Simulation summary

| Formula | Space group | Case | Method | Remark | Result | lab value |
|---|---|---|---|---|---|---|
| rhombohedral WSSe | R3m, #160 | 2D slab, 4 layers | r²SCAN | doubtful | IP 3.4 eV | - |
| TiCoCuAl | Pmm2 | - | SevenNet-l3i5 (machine-learned potential) | - | formation energy -0.2 eV per atom | - |
| hexagonal WN(112̄0) surface | P6̄m2, #187 | 10.0 Å film | r²SCAN | - | electron work function 4.5 eV | WN (phase not stated): work function 5 eV (capacitor top electrode material) |
| ε-GaSe | - | - | PBE+D3(BJ) | - | lattice constant a 3.776 Å; c lattice constant 15.86 Å | a = 3.755 Å (ε) |
| Na2CdSnS4 | I-42m | (001) surface, 13.1 Å film | GGA-PBEsol | - | electron affinity χ 5.5 eV | - |
| orthorhombic NiCu₅ | Cmmm, #65 | - | GGA-PBEsol | - | volume per atom 11 Å³/atom | - |
| cubic ZnCdRh₄O₈ | F4̄3m, #216 | - | DFT-LDA | doubtful: it includes the strain energy of another functional's geometry | formation energy -1.1 eV per atom | - |
| trigonal Al₃N₂P | P3m1, #156 | neutral hydrogen interstitial (Hᵢ), 24-atom cell, from the pure elements | GGA-PBE | - | formation enthalpy 0.4 eV | - |
| trigonal ZrTi₂C₃ | P3̄m1, #164 | neutral carbon vacancy (V_C) (next to 6 Ti), 24-atom cell | r²SCAN | - | density of states N(E) averaged over approximately EF ± 0.4 eV 0.228 states/eV per atom | - |
| tetragonal SrFe₂As₂(101) surface | I4/mmm, #139 | 3.7 Å film | r²SCAN | doubtful | electron affinity χ 4.2 eV | - |
| tetragonal PdNiGe(100) surface | P4/nmm, #129 | 3.6 Å film | GGA-PBEsol | doubtful | density of states N(E) averaged over approximately EF ± 0.2 eV 0.391 states/eV per atom | - |
| SiGe₅P₆ | - | 2D slab | r²SCAN | doubtful: the result may have an error that comes from the set-up or the analysis | IP 6.0 eV | - |
| tetragonal HfNbC₂(110) surface | P4/mmm, #123 | 4.6 Å film | GGA-PBE | - | density of states N(E) averaged over approximately EF ± 0.2 eV 0.324 states/eV per atom | - |
| trigonal InGaSb₂ | P3m1, #156 | - | MACE-MPA-0 (machine-learned potential) | - | incompressibility 44 GPa | - |
| triclinic HfGeSi₂N₄O₂ | P1, #1 | - | MACE-MPA-0 (machine-learned potential) | - | transverse acoustic velocity vT in polycrystalline form 2.793 km/s; Debye temperature from elastic wave velocities 388.1 K | - |
| GaS | - | neutral Ga vacancy in a sheet, 36-atom cell | GGA-PBE | - | thickness excluding van der Waals radii 4.706 Å; mean outward displacement of first-shell atoms from the defect site 0.113 Å; largest atomic shift in the host crystal 0.801 Å | - |